Calculated properties

We ran PBE0 on cubic VTlBa2O6 in Fm-3m and found that its computed lowest direct bandgap is 3.670 eV. When tetragonal CdMgRb2As2 in P-4m2 is calculated with GGA-PBEsol, the elastic-constant Debye temperature T_D is 208.4 K. When cubic PtYLiSi in F-43m is calculated with RPA@r2SCAN, the formation energy per atom is -0.83 eV per atom. When cubic Pb2Sr6SO in Fm-3m is calculated with HSE (remark: doubtful: the gap is so narrow that the bands may be inverted), the orientationally averaged effective hole mass (harmonic average) is 0.052 m_e. When InAl6Sb3As4 in C2/m is calculated with HSE, the average volume per atom is 21.0 Å3/atom. We ran DFT-LDA on ZrNi2P2 in P-3m1 and found that its formation energy per atom is -1.02 eV per atom. When trigonal Zr4Si2CN in P-3m1 is calculated with MS0, the average volume per atom is 15.8 Å3/atom. When cubic Hf3P4 in I-43d is calculated with MS1, the average volume per atom is 16.9 Å3/atom. When tetragonal NbTiGe2As2 in P4mm is calculated with r²SCAN, the mean density of states in a window of roughly ±0.2 eV centred on E_F is 0.265 states/eV per atom. When cubic AlCuNiTa in F-43m is calculated with DFT-LDA, the average volume per atom is 12.9 Å3/atom. We ran HSE on tetragonal Zn4Ag3Co in P4/mmm and found that its computed E_g is 0.00 eV. We ran revM06 on MgHgS2 in P-4m2 and found that its computed E_g is 3.57 eV. When V3ZrS5Te3 in P3m1 (on the lattice of Hf3ZrS5Te3) is calculated with r2SCAN+D3(BJ), the magnetization M is 0.29 μ_B/atom. When orthorhombic Pd3AuW2 in Pmm2 is calculated with PET-MAD-S 1.6 (machine-learned potential), the VRH shear modulus G is 92.76 GPa, the E_Hill is 245.5 GPa, the Voigt-Reuss-Hill Poisson ratio ν_VRH is 0.323, the longitudinal sound speed in the polycrystalline material is 4.715 km s⁻¹, the transverse acoustic velocity v_T in polycrystalline form is 2.409 km s⁻¹ and the elastic-constant Debye temperature T_D is 323.6 K. When rhombohedral NbHfGe2 in R-3m is calculated with BEEF-vdW, the average volume per atom is 19.1 Å3/atom. We ran PET-OMat-S (machine-learned potential) on trigonal Al2In4PSb5 in P3m1 ((0001) plane strained biaxially by -3%) and found that its average volume per atom is 31.2 Å3/atom. When trigonal Al2BaGe2O8 in P-3 is calculated with GGA-PBEsol, the lowest ω_opt(Γ) (< 0 if imaginary) is 75.38 cm⁻¹, the average electronic part of the relative permittivity is 2.814, the directionally averaged long-wavelength refractive index is 1.677 and the n_e − n_o is 0.007. When monoclinic SnMgP2O8 in C2/m ((100) plane strained biaxially by -1.5%) is calculated with r²SCAN, the lattice constant a is 7.994 angstrom, the unit-cell edge length b is 5.186 angstrom, the lattice constant c is 6.459 angstrom, the ρ is 4.130 g/cm3, the mean distance to the closest neighbouring atom is 1.605 angstrom and the shortest bond length from Mg to its first coordination sphere is 1.969 angstrom. We ran vdW-DF-cx on cubic Cu7Si in Fm-3m (remark: without LO-TO splitting) and found that its ω_max(Γ) is 300 cm⁻¹. When Ba6Na2CdIn3 in Immm is calculated with GGA-PBEsol, the mean density of states in a window of roughly ±0.4 eV centred on E_F is 0.915 states/eV per atom and the ΔH_mix relative to Ba2CdIn (Fm-3m) and Ba2NaIn (Fm-3m) is -8.295 meV per atom. When tetragonal AuMn3N in P-4m2 is calculated with AM05, the mean density of states in a window of roughly ±0.4 eV centred on E_F is 0.898 states/eV per atom and the largest single-site spin moment (m_max) is 2.884 μ_B. We ran optB86b-vdW on orthorhombic AuCoCaGe2 in F222 and found that its mean density of states in a window of roughly ±0.4 eV centred on E_F is 0.589 states/eV per atom, its spin polarization near the Fermi level is -18.91 % and its largest single-site spin moment (m_max) is 1.131 μ_B. When orthorhombic Fe6Ta3ZrHf2 in Cmmm is calculated with GGA-PBEsol, the magnetization M is 0.23 μ_B/atom. We ran GGA-PBEsol on cubic Ru6Hf2C in Fm-3m and found that its lowest ω_opt(Γ) (< 0 if imaginary) is 98.39 cm⁻¹, its λ is 0.511 and its mean free path of electrons at room temperature is 5.018 nm. We ran GGA-PBEsol on tetragonal Cu3AgY2 in P4mm and found that its elastic tensor component C33 is 136.4 GPa, its elastic tensor component C44 is 23.66 GPa, its intraband plasma frequency ω_p (isotropic average) is 4.363 eV, its intraband plasma energy for polarisation parallel to the basal plane is 4.758 eV, its intraband plasma energy for polarisation parallel to the c axis is 3.437 eV and its ρ × λ (directional average) is 15.18 10⁻¹⁶ Ω m². When cubic MgSrBa in F-43m (at the lattice parameters of BaSrIn) is calculated with HSE, the computed E_g is 0.00 eV. When hexagonal SiC (silicon carbide) in P-6m2 (at 1 gigapascals) is calculated with r2SCAN+rVV10, the lattice constant a is 3.075 angstrom, the lattice constant c is 6.632 angstrom, the ρ is 2.452 g/cm3, the mean distance to the closest neighbouring atom is 1.775 angstrom, the shortest bond length from Si to its first coordination sphere is 1.775 angstrom and the longest Si bond length in the first coordination shell is 1.775 angstrom. Experimentally, SiC (phase not stated) at ambient pressure has a density of 3.22 g/cm³ (whisker). When Hf2SnC MAX phase in P63/mmc is calculated with DFT-LDA, the mean density of states in a window of roughly ±0.2 eV centred on E_F is 0.372 states/eV per atom. We ran r²SCAN on monoclinic Ca5SrP3At3 in Cm (at 3 gigapascals) and found that its computed E_g is 1.89 eV. We ran HSE on half-Heusler CuMgSb and found that its formation energy per atom is -0.37 eV per atom. When orthorhombic Pd2In4LiSr in Immm is calculated with HSE, the formation energy per atom is -0.64 eV per atom. We ran GGA-PBEsol on monoclinic Ba4P2IBr in P2/m and found that its average volume per atom is 37.4 Å3/atom.